Calculations on the (11-1) surface of fergusonite YNbO4 (C2/c) (ending in O over Y, from the bulk band edges) with r2SCAN yield an electron affinity χ of 1.8 eV.
With r2SCAN+U, we obtain for a (1 0 0) slab of monoclinic KCrV2O7 (P2/c, #13) (terminated by half a plane of K over O) an E_surf of 0.3 J/m2.
Calculations on Mg on Y's site in Y3InO6 (R-3) (in the growth that favours it most) with r2SCAN with HSE06 band edges (remark: further charges may be stable) yield an E_form (E_F at midgap) of 0.92 eV.
Calculations on the (110) surface of CoPt7 (Fm-3m) (ending in half a plane of Pt over CoPt3) with r2SCAN yield an E_surf of 2.0 J/m2.
With HSE06, we obtain for the Cu_i defect in orthorhombic Si2(CN2)N2 (Aea2, #41) (remark: further charges may be stable) a trap level E_t − E_v (+2/+1) of 0.34 eV, a trap depth E_c − E_t (+2/+1) of 5.45 eV, a trap level E_t − E_v (+1/−1) of 3.84 eV, a trap depth E_c − E_t (+1/−1) of 1.95 eV, a trap level E_t − E_v (−1/−3) of 5.10 eV and a trap depth E_c − E_t (−1/−3) of 0.69 eV.
With r2SCAN, we obtain for the (100) surface of KMnO4 (Pnma) (ending in KO over O) a shift of the outer K atoms toward the vacuum, relative to the slab midplane of -0.22 Å and a shift of the outer O atoms toward the vacuum, relative to the slab midplane of -0.25 Å.
Calculations on a (01-12) slab of magnesium metasilicate ilmenite (terminated by O over O and Mg) with r2SCAN yield a shift of the outer O atoms toward the vacuum, relative to the slab midplane of -0.02 Å.
With r2SCAN, we obtain for a (10-11) slab of rhombohedral MgB9N (R-3m, #166) (terminated by 3 B over B) a WF of 4.8 eV.
Calculations on a (1 0 -1) slab of monoclinic Ge(SO3)2 (P21/c, #14) (terminated by O over O, from the bulk band edges) with HSE06 yield a VBM depth below vacuum of 9.6 eV.
Calculations on a (1 2 1) slab of perovskite TlCrO3 (terminated by O over 2 O, from the bulk band edges) with HSE06 yield a VBM depth below vacuum of 6.7 eV.
Calculations on the V_Tl defect in orthorhombic TlTaS3 (Pnma, #62) (under the most favorable growth conditions for the defect) with r2SCAN with HSE06 band edges (remark: further charges may be stable) yield a formation energy in the 0 charge state with the Fermi level at the valence band maximum of 0.90 eV and a formation energy in the -1 charge state with the Fermi level at the valence band maximum of 0.91 eV.
Calculations on the Eu_In defect in cubic PtIn6Ge2O9 (Fm-3m, #225) with r2SCAN with HSE06 band edges yield a trap level E_t − E_v (+2/+1) of 0.32 eV, a trap depth E_c − E_t (+2/+1) of 2.23 eV, a trap level E_t − E_v (+1/0) of 1.66 eV, a trap depth E_c − E_t (+1/0) of 0.88 eV, a trap level E_t − E_v (0/−1) of 1.73 eV and a trap depth E_c − E_t (0/−1) of 0.82 eV.
With DD-RSH-CAM, we obtain for the H_i defect in rhombohedral CaMgSe2 (R-3m, #166) a trap level E_t − E_v (+1/−1) of 2.07 eV and a trap depth E_c − E_t (+1/−1) of 1.86 eV.
Calculations on the neutral V_Te defect in monoclinic BiSbTe3 (P2/m, #10) (2n site at (0.28, 0.5, 0.36), Te-rich conditions) with r2SCAN+rVV10 yield an unrelaxed E_form of 1.87 eV and a variation of the total magnetic moment of 0.0 μB.
Calculations on a (11-20) slab of rhombohedral La3ScO6 (R-3, #148) (terminated by half a plane of La over O, from the bulk band edges) with HSE06 yield a VBM depth below vacuum of 3.9 eV.
Calculations on the F_Se defect in triclinic In3AsSe6 (P-1, #2) (Wyckoff position 2i (0.26, 0.95, 0.09)) with r2SCAN+rVV10 with HSE06 band edges yield a trap level E_t − E_v (+1/−1) of 0.98 eV and a trap depth E_c − E_t (+1/−1) of 0.43 eV.
Calculations on the V_Sr defect in triclinic SrSi7P10 (P1, #1) with r2SCAN with HSE06 band edges (remark: further charges may be stable) yield an unpaired electron count at charge +2 of 0.00, an unpaired electron count at charge -1 of 1 and an unpaired electron count at charge -2 of 0.00.
Calculations on the Eu_Bi defect in triclinic Bi4V2O11 (P-1, #2) (Wyckoff position 2i (0.25, 0.47, 0.66)) with r2SCAN with HSE06 band edges yield a trap level E_t − E_v (0/−1) of 2.22 eV and a trap depth E_c − E_t (0/−1) of 1.08 eV.
Calculations on a (0 0 1) slab of orthorhombic Pd4Ge (Cmmm, #65) (terminated by half a plane of Pd over Pd2Ge) with r2SCAN yield an E_surf of 1.5 J/m2.
With HSE06, we obtain for Mg on Ga's site next to N on P's site in zinc-blende GaP (F-43m) a pair binding energy (Mg_Ga[−1] + N_P[0] → (Mg_Ga–N_P)[−1], energy released on pairing) of 0.77 eV.
Calculations on a (0 1 -1) slab of triclinic C36H34N2NiO6 (P-1, #2) (terminated by H over H (out of C2OH), H, CH, H, H (out of CH2), C2H (out of C3H2), C (out of CN), N (out of CN), CH (out of C3H2), CH (out of CH2), H, C, C2O (out of C2OH) and 3 H, from the bulk band edges) with HSE06 yield an electron affinity χ of 2.4 eV.
Calculations on a (0 0 1) slab of monoclinic LiMn2O4 (lithium manganese oxide) (C2/m, #12) (terminated by half a plane of Mn over Li) with r2SCAN+U yield a local moment on the manganese atoms nearest the surface of 3.90 μB.
With HSE06, we obtain for Dy substituting for Cu in anti-ReO3 tricopper nitride (remark: further charges may be stable; 4f levels left out) a trap level E_t − E_v (+2/+1) of 0.79 eV, a trap depth E_c − E_t (+2/+1) of 0.07 eV, a trap level E_t − E_v (+1/0) of 0.85 eV and a trap depth E_c − E_t (+1/0) of 0.02 eV.
With r2SCAN, we obtain for a (01-12) slab of rhombohedral Ca2MnIr3 (R-3m, #166) (terminated by half a plane of MnIr over Ca) a local moment on the manganese atoms nearest the surface of 3.94 μB.